Simulation summary

GaN (space group P63mc), recoiling Ga atom, wurtzite structure, bonded to 4 N, 192-atom cell at 0 K, kicked about 3° off [11-20], 33° from pointing at a bonded neighbour, on a line that passes 0.2 Å from the Ga atom 3.2 Å ahead by r²SCAN molecular dynamics (remark: not checked against measurements; the pseudopotentials are a few % off in the closest collision) → threshold displacement energy (for any lasting damage) 70.8 eV, threshold displacement energy (for a Frenkel pair, not necessarily of the struck atom) 70.8 eV